1. tetragonal (P42/nmc) phase of Hf0.5Zr0.5O2 doped with Mg on 6.25% of cation sites, with 3.12% of the O sites vacant for charge compensation, fully relaxed Hf15Zr15Mg2O62 supercell, one special quasi-random structure: HSE06 (remark: not checked against measurements; the tetragonal cell is distorted, and is tetragonal only on average) average ion-clamped dielectric constant ε_∞ 4.44
2. tetragonal (P42/nmc) ZrO2 doped with 6.25 at.% Si (cation basis), coherent with the (001) plane of the polar phase at -3% biaxial strain, in its own most stable orientation, one SQS supercell (Zr30Si2O64): LDA (remark: not checked against measurements; the tetragonal cell is distorted, and is tetragonal only on average) average ion-clamped dielectric constant ε_∞ 5.38
3. P42/nmc-phase ZrO2 with 12.5% Ce on the cation sublattice, dopants filling neighbouring cation planes one by one, the planes normal to the b axis of the polar phase, fully relaxed Zr28Ce4O64 supercell: r2SCAN (remark: not checked against measurements) average ion-clamped dielectric constant ε_∞ 5.32
4. monoclinic (P21/c) ZrO2 with Ga on 6.25% of the cation sites, Sc on 6.25% of the cation sites and compensating vacancies on 3.12% of the O sites, stress-free, one quasi-random Zr28Ga2Sc2O62 cell: PBEsol (remark: not checked against measurements) average ion-clamped dielectric constant ε_∞ 5.17
5. tetragonal (P42/nmc) HfO2, clamped to the polar phase's (001) plane at +1% biaxial strain, in its own lowest orientation: LDA (remark: not checked against measurements) average ion-clamped dielectric constant ε_∞ 5.17
6. monoclinic (P21/c) HfO2 with Nd on 18.8% of the cation sites and compensating vacancies on 4.69% of the O sites, stress-free, one quasi-random Hf26Nd6O61 cell: PBEsol (remark: not checked against measurements) average ion-clamped dielectric constant ε_∞ 4.81
7. ZrO2:Gd,F (P21/c monoclinic) with 6.25% cation-site Gd and 3.12% anion-site F, fully relaxed Zr30Gd2O62F2 supercell, one special quasi-random structure: r2SCAN+rVV10 (remark: not checked against measurements) average ion-clamped dielectric constant ε_∞ 4.78
8. HfO2, tetragonal, S.G. P42/nmc, cation sites 6.25% Sc and 3.12% W, fully relaxed Hf29Sc2WO64 supercell, one special quasi-random structure: LDA (remark: not checked against measurements) average ion-clamped dielectric constant ε_∞ 5.28